Fm-3m Co2MnGe(100) on Pbca PdSe2(001); r²SCAN+rVV10; smallest cross-interface atomic separation: 2.33 Å; interface dipole barrier: -0.481 eV
bilayer with WSeTe on top of WTeSe; HSE06 with r²SCAN's spin-orbit shift; theoretical energy gap of WTeSe: 1.49 eV; theoretical energy gap of WSeTe: 1.49 eV
Bi2Te3 monolayer/TiSe2 interface; r²SCAN+rVV10 with HSE06 band edges (remark: this method failed a lab check: a barrier's change between two contacts, against spectra); hole Schottky barrier: 0.373 eV
AlGa3N4(010) [Cm] [wurtzite (11-20)]/BaTiO3(11-20) [R3m] interface; r²SCAN+rVV10; work of separation: 1.45 J m⁻²; smallest cross-interface atomic separation: 1.78 Å; interface dipole barrier: 1.08 eV
CaWO4(101) [I41/a]/BaCO3(001) [Pnma] interface, fit 2; r²SCAN+rVV10; work of separation: 0.945 J m⁻²; smallest cross-interface atomic separation: 2.34 Å; interface dipole barrier: 1.50 eV
Al(110) [Fm-3m]/PbBi2S4(001) [Pnma], fit 3; r²SCAN+rVV10 with HSE06 band edges (remark: this method failed a lab check: a barrier's change between two metals on one substrate); electron Schottky barrier: -0.0985 eV; hole Schottky barrier: 1.38 eV
Ir(111) on Zr-ended SrZrO3(101) (orthorhombic perovskite structure); r²SCAN+rVV10 with HSE06 band edges; electron Schottky barrier: 2.48 eV
BeGeAs2(111) (I-42d); r²SCAN+rVV10 (remark: may be polar); γ_surf: 1.19 J m⁻²
Ag(100) [Fm-3m]/HoNiSb(100) [F-43m] interface; r²SCAN+rVV10; smallest cross-interface atomic separation: 2.56 Å; interface dipole barrier: 0.613 eV
CdSe(10-10) [P63mc]/MgO(100) [Fm-3m] interface; r²SCAN+rVV10; work of separation: 0.327 J m⁻²; smallest cross-interface atomic separation: 2.36 Å; interface dipole barrier: 0.838 eV
P42/nmc Zn3P2(001) on F-43m GaAs(100); r²SCAN+rVV10; work of separation: 0.773 J m⁻²; smallest cross-interface atomic separation: 2.43 Å; interface dipole barrier: 0.0314 eV
Rb2PtC2(10-10) [P-3m1] on a MgS(100) [Fm-3m] substrate; r²SCAN+rVV10 with HSE06 band edges; valence band offset ΔE_v (positive if lower in MgS): 3.80 eV; conduction band offset ΔE_c (positive if lower in MgS): 1.45 eV
P6/mmm YSi2(10-10) on F-43m CdS(110); r²SCAN+rVV10 with HSE06 band edges (remark: this method failed a lab check: a barrier's change between two metals on one substrate); electron Schottky barrier: 0.232 eV; hole Schottky barrier: 1.88 eV
Au(111) [Fm-3m]/BeSiN2(010) [Pna21]; r²SCAN+rVV10 with HSE06 band edges (remark: this method failed a lab check: a barrier's change between two metals on one substrate); electron Schottky barrier: 3.80 eV; hole Schottky barrier: 2.70 eV
BaZrO3(100) [Pm-3m]/GeTe(100) [Fm-3m] interface; r²SCAN+rVV10; work of separation: 0.599 J m⁻²; smallest cross-interface atomic separation: 3.17 Å; interface dipole barrier: 0.399 eV
Al(110) [Fm-3m]/LaH2(110) [Fm-3m] interface, fit 3; r²SCAN+rVV10; work of separation: 1.50 J m⁻²; smallest cross-interface atomic separation: 1.93 Å; work function difference (Al minus LaH2): 2.52 eV
HfO2(111) [Fm-3m] on a CdTe(111)A [F-43m] substrate, fit 2; r²SCAN+rVV10 with HSE06 band edges; valence band offset ΔE_v (positive if lower in CdTe): -3.44 eV; conduction band offset ΔE_c (positive if lower in CdTe): 0.702 eV
Fm-3m Pb(110) on Pnma Ca2SiO4(100); r²SCAN+rVV10 with HSE06 band edges (remark: this method failed a lab check: a barrier's change between two metals on one substrate); electron Schottky barrier: 2.43 eV; hole Schottky barrier: 3.50 eV
RuAl2(111) [Fddd] on a SnO2(110) [P42/mnm] substrate; r²SCAN+rVV10 with HSE06 band edges; valence band offset ΔE_v (positive if lower in SnO2): 3.69 eV; conduction band offset ΔE_c (positive if lower in SnO2): 1.43 eV
InP/CdS interface on AlP0.5Sb0.5(110); HSE06+SOC (remark: this method failed a lab check: barrier for electrons); conduction band offset ΔE_c (positive if lower in InP): -0.284 eV; vs observed: the interface of InP with CdS: conduction band offset = 0.3 eV (in size, (100) face, crystalline CdS on InP(100), photoemission)
Fm-3m Al(100) on I4/mcm Mo2B(001); r²SCAN+rVV10; work of separation: 4.50 J m⁻²; smallest cross-interface atomic separation: 2.60 Å; work function difference (Al minus Mo2B): -0.663 eV
Ti5Te4(100) [I4/m]/WC(10-11) [P-6m2] interface; r²SCAN+rVV10; work of separation: 1.68 J m⁻²; smallest cross-interface atomic separation: 2.18 Å; work function difference (Ti5Te4 minus WC): -0.418 eV
Rb2Te(111) [Fm-3m]/HfS2(0001) [P-3m1] interface; r²SCAN+rVV10; work of separation: 0.299 J m⁻²; smallest cross-interface atomic separation: 3.43 Å; interface dipole barrier: -1.63 eV
TiAl(001) [P4/mmm]/RbCl(100) [Fm-3m] interface, fit 2; r²SCAN+rVV10 (remark: this method failed a lab check: work of separation); work of separation: 0.444 J m⁻²
TiIr3(100) [Pm-3m]/Cu(100) [Fm-3m] interface; r²SCAN+rVV10; work of separation: 3.96 J m⁻²; smallest cross-interface atomic separation: 2.43 Å; work function difference (TiIr3 minus Cu): 0.646 eV
Li(110) [Im-3m]/BaSiN2(010) [Cmce] interface; r²SCAN+rVV10; smallest cross-interface atomic separation: 2.02 Å; interface dipole barrier: 3.28 eV
Si(111) [Fd-3m] on a Bi2Te2Se(0001) [R-3m] substrate; r²SCAN+rVV10 with HSE06 band edges; valence band offset ΔE_v (positive if lower in Bi2Te2Se): 0.498 eV; conduction band offset ΔE_c (positive if lower in Bi2Te2Se): 1.32 eV
GaAuCa(210) (Pnma); r2SCAN meta-GGA; γ_surf: 0.92 J m⁻²
Fm-3m Ag(110) on P-1 Ca2V2O7(001); r²SCAN+rVV10 (remark: this method failed a lab check: work of separation); work of separation: 0.666 J m⁻²
BaTi0.25Hf0.75O3/LaLu0.5Al0.5O3 interface on PrScO3(001); a dielectric-dependent hybrid+SOC (remark: this method failed a lab check: barrier for electrons); conduction band offset ΔE_c (positive if lower in BaTi0.25Hf0.75O3): 2.30 eV
Ga4HgSb4Te (R3m); an estimate of the branch point (r²SCAN+rVV10); charge neutrality level (CNL) measured from the top of the valence band: -0.10 eV
P-4m2 AlInP2(100) [zincblende (110)] on I4/mmm Ba2ZnN2(001); r²SCAN+rVV10 with HSE06 band edges; valence band offset ΔE_v (positive if lower in Ba2ZnN2): -1.44 eV; conduction band offset ΔE_c (positive if lower in Ba2ZnN2): -0.437 eV